Simulation summary

Crystal	Space group	Case	Method	Remark	Result
EuLaI4	C2/c	Ti substituting for Eu, 1 in 4	DFT-PBEsol	-	a-axis lattice constant 10.01 angstrom; lattice parameter b 14.56 angstrom; lattice constant c 7.363 angstrom; ⟨d⟩ from the doped site to its 8 NNs 3.320 angstrom; relative change in volume per atom -1.857 %
orthorhombic MoAl2	Cmcm, No. 63	(001) face, 5.5 Å thick	DFT (LDA)	doubtful: it includes the strain energy of another functional's geometry	specific surface energy 2.5 J m-2
SrPtAs	-	film, in (11-20) orientation,, ~11 Å thick, indexed on the ordered crystal's axes, outermost Sr replaced by Na	DFT-r2SCAN	-	workfunction 4.3 eV
triclinic Zr7P4	P-1, No. 2	arsenic on the phosphorus site (AsP) (site 4 of 4), 1 in every 16 substituted	DFT-r2SCAN	-	substitution energy E_sub 0.4 eV
VWN2	P3m1	Mn substituting for V (site 3 of 3), 1 in 12	r2SCAN+rVV10	-	DOS near E_F (about ±0.4 eV) 0.413 states/eV per atom; spin polarization P close to the Fermi level 1.12 %; total magnetization of the cell 2.468 μ_B; maximum atom-resolved spin moment 3.380 μ_B
rhombohedral CaMgAu2	R-3m, No. 166	-	PET-OMAD-S (machine-learned potential)	-	C44 24.71 GPa; Voigt-Reuss-Hill Poisson ratio ν_VRH 0.280; aggregate compressional wave velocity V_P 2.900 km s⁻¹; polycrystalline shear wave velocity 1.604 km s⁻¹; Θ_D (elastic) 192.2 K
orthorhombic MoSTe	Pnma, No. 62	nitrogen on the sulfur site (NS), 1 in every 8 substituted	optB88-vdW	doubtful: it includes the strain energy of another functional's geometry	substitution energy E_sub 1.1 eV
tetragonal FeAlGe	P4/nmm, No. 129	-	DFT-HSE06	-	DOS near E_F (about ±0.2 eV) 0.319 states/eV per atom
tetragonal ScRu2Ga2	P4/mbm, No. 127	(100) face, 10.6 Å thick	DFT-HSE06	doubtful: it includes the strain energy of another functional's geometry	specific surface energy 2.2 J m-2
tetragonal VCu2	I4/mmm, No. 139	(100) face, 8.8 Å thick	DFT-r2SCAN	-	average distance from each atom to its closest neighbor 2.483 angstrom; film thickness (nucleus to nucleus) 7.479 angstrom; minimum distance between any two atoms 2.437 angstrom
FrSrF3	Pm-3m	neutral F vacancy, 35-atom cell, from the pure elements	r2SCAN+D4	-	formation energy 6.6 eV
tetragonal TiWNiCu	P4mm, No. 99	zirconium on the titanium site (ZrTi), 25% Zr-doped	SOGGA	-	spin polarization P close to the Fermi level 0.93 %
monoclinic Rb3FeO3	C2/m, No. 12	tin on the iron site (SnFe), 1 in every 6 substituted	DFT-PBEsol	-	substitution energy E_sub 0.2 eV
tetragonal BaFeRhAs2	I-4m2, No. 119	(100) face, 7.9 Å thick	mTASK	-	workfunction 3.1 eV
alpha-cristobalite GeO2	P41212	Ag substituting for Ge, 1 in 8	DFT-r2SCAN	-	total magnetization of the cell 1 μ_B; maximum atom-resolved spin moment 0.190 μ_B
monoclinic Nb4W2C5	C2, No. 5	-	DFT-r2SCAN	-	a-axis lattice constant 5.407 angstrom; lattice parameter b 9.499 angstrom; lattice constant c 5.379 angstrom; lattice angle β of the conventional cell 109.5 °
tetragonal TlCuF3	I4/mcm, No. 140	neutral fluorine vacancy (VF) (2-fold site), simulation box of 30 atoms	DFT-PBEsol	-	DOS near E_F (about ±0.4 eV) 0.316 states/eV per atom
orthorhombic Nb3VMo2Si4	Amm2, No. 38	-	r2SCAN-L	-	DOS near E_F (about ±0.4 eV) 0.674 states/eV per atom
rhombohedral LuScO2	R-3m, No. 166	-	DFT-r2SCAN	-	a-axis lattice constant 3.467 angstrom; lattice constant c 18.28 angstrom; calculated density 6.595 g/cm3; average distance from each atom to its closest neighbor 2.079 angstrom; minimum distance between any two atoms 2.023 angstrom
Sc12TiIn3	P4/mmm	neutral Sc-on-In antisite (site 2 of 2), 32-atom cell, from the pure elements	DFT-r2SCAN	-	formation energy 1.9 eV
rhombohedral CoPdGe2Si2	R3m, No. 160	(11-20) face, 5.9 Å thick	SG4	-	DOS near E_F (about ±0.2 eV) 0.547 states/eV per atom
rhombohedral MnFe4	R-3m, No. 166	(0001) face, 4.0 Å thick	DFT-PBEsol	-	DOS near E_F (about ±0.2 eV) 1.138 states/eV per atom; spin polarization P close to the Fermi level 2.43 %; maximum atom-resolved spin moment 2.704 μ_B
MgCdS2	-	(010) film, about 13 Å thick, with Sn for the outermost Mg	MS1	-	ionisation energy 3.9 eV
tetragonal Fe7Co5Pd2	P4/mmm, No. 123	zinc on the iron site (ZnFe) (site 3 of 4), 7.14% Zn-doped	DFT-r2SCAN	-	DOS near E_F (about ±0.4 eV) 0.496 states/eV per atom; spin polarization P close to the Fermi level -51.17 %; total magnetization of the cell 57.25 μ_B; maximum atom-resolved spin moment 3.118 μ_B